Crystal & Symmetry & Case & Functional & Remark & ∫(ρ↑ − ρ↓) dV over the atom's Voronoi cell [electrons] \\
\hline
diamond cubic Si & - & Pt$_{Si}$-O$_{i}$ pair, charge -1, spin 1/2, about Cs symmetry, nucleus: Si with 1 Pt at 2.34 Å and 3 Si at 2.34 to 2.36 Å, 2.34 Å from the atom with the most spin, mean of 2 alike & DD-PBE0 on HSE06 geometries & sensitive to the k-mesh & 0.140 \\
4H-SiC & P63mc & interstitial N next to interstitial O, 4H polytype, charge +2, spin 1/2, about Cs symmetry, nucleus: Si with 4 C at 1.85 to 1.90 Å, 2.77 Å from the atom with the most spin, mean of 2 alike & r²SCAN on HSE06 geometries & - & 0.036 \\